Computed values

According to harmonic transition-state theory on optB88-vdW//rev-vdW-DF2, the reaction Al(CH3)F* → AlF* + CH3* on Rh(100) (remark: the same calculation in rev-vdW-DF2 missed its lab check on barriers; no saddle was found on the path) has a log10 k<sub>f</sub>(200 °C) in s⁻¹ of 12.9, a log10 k<sub>f</sub>(300 °C) in s⁻¹ of 13.0, a log10 k<sub>f</sub>(400 °C) in s⁻¹ of 13.0 and a log10(k<sub>rev</sub>/s⁻¹) at 300 °C, per site at unit coverages of 7.8.
At the harmonic transition-state theory on optB88-vdW//rev-vdW-DF2 level, on Mo(110), the step Mo(cyclo-C(CH<sub>2</sub>CH<sub>2</sub>)CHCHCHCH)(a) → Mo(a) + cyclo-C(CH<sub>2</sub>CH<sub>2</sub>)CHCHCHCH(a) (remark: the same calculation in rev-vdW-DF2 missed its lab check on barriers; an adsorbate's ring lies on the surface, and has nearly left its metal; the barrier may be far too high, as the path may not begin at the reactant's lowest pose) shows a log10 k<sub>f</sub>(200 °C) in s⁻¹ of 7.6, a log10 k<sub>f</sub>(300 °C) in s⁻¹ of 8.5 and a log10 k<sub>f</sub>(400 °C) in s⁻¹ of 9.1.
According to harmonic transition-state theory on rev-vdW-DF2, the reaction SiH3CH3* → CH3* + SiH3* on Ni/Si-terminated NiSi(111) precovered with 1.7 CH2CHCH2 per nm² (1.16 nm² cell) (remark: this method missed its lab check on clean surfaces' barriers) has a log10 k<sub>f</sub>(200 °C) in s⁻¹ of 1.4, a log10 k<sub>f</sub>(300 °C) in s⁻¹ of 2.9, a log10 k<sub>f</sub>(400 °C) in s⁻¹ of 3.9, a log10(k<sub>rev</sub>/s⁻¹) at 300 °C, per site at unit coverages of -6.9 and a log10 γ (reaction probability per gas-phase collision with the surface, no blocking by the layer, 300 °C) of -8.9.
At the harmonic transition-state theory on optB88-vdW//rev-vdW-DF2 level, the reaction Ru(EtCp)(dmpd)* + H* → Ru(dmpd)* + EtCpH* on Ru(10-11) (EtCpH: 1-ethylcyclopentadiene, dmpd: 2,4-dimethylpentadienyl) (remark: the same calculation in rev-vdW-DF2 missed its lab check on barriers; the path may rise further; only an estimate, as no saddle converged) shows a log10 of the site-normalized forward rate constant in s⁻¹ at unit coverages, 200 °C of 0.8, a log10 of the site-normalized forward rate constant in s⁻¹ at unit coverages, 300 °C of 3.1, a log10 of the site-normalized forward rate constant in s⁻¹ at unit coverages, 400 °C of 4.7 and a log10(k<sub>rev</sub>/s⁻¹) at 300 °C, per site at unit coverages of -19.0.
At the harmonic transition-state theory on r2SCAN+rVV10//rev-vdW-DF2 level, EtCp* + O* → cyclo[C(CH<sub>2</sub>CH<sub>2</sub>)CHCHCHCH]* + OH* on Ir(100) (remark: the same calculation in rev-vdW-DF2 missed its lab check on barriers) shows a log10 of the site-normalized forward rate constant in s⁻¹ at unit coverages, 200 °C of 4.1, a log10 of the site-normalized forward rate constant in s⁻¹ at unit coverages, 300 °C of 5.4, a log10 of the site-normalized forward rate constant in s⁻¹ at unit coverages, 400 °C of 6.3 and a log10(k<sub>rev</sub>/s⁻¹) at 300 °C, per site at unit coverages of 0.9.
According to harmonic transition-state theory on optB88-vdW//rev-vdW-DF2, loss of CH<sub>3</sub> from adsorbed AlH(CH<sub>3</sub>)<sub>2</sub>, giving AlH(CH<sub>3</sub>)* and CH<sub>3</sub>*, on Al-terminated RuAl(100) already carrying 1.9 PF<sub>3</sub> per nm² (1.07 nm² cell) (remark: the same calculation in rev-vdW-DF2 missed its lab check on clean surfaces' barriers; it may split as it lands) has a log10 k<sub>f</sub>(200 °C) in s⁻¹ of 5.3, a log10 k<sub>f</sub>(300 °C) in s⁻¹ of 6.7 and a log10 k<sub>f</sub>(400 °C) in s⁻¹ of 7.7.
According to harmonic transition-state theory on optB88-vdW//rev-vdW-DF2, the reaction Al(acac)Cl* → AlCl* + acac* on Al-terminated NiAl(100) (acac: acetylacetonate) (remark: the same calculation in rev-vdW-DF2 missed its lab check on barriers; the saddle has no imaginary mode on a rigid slab) has a log10 k<sub>f</sub>(200 °C) in s⁻¹ of 2.5, a log10 k<sub>f</sub>(300 °C) in s⁻¹ of 4.5, a log10 k<sub>f</sub>(400 °C) in s⁻¹ of 5.8 and a log10(k<sub>rev</sub>/s⁻¹) at 300 °C, per site at unit coverages of 5.1.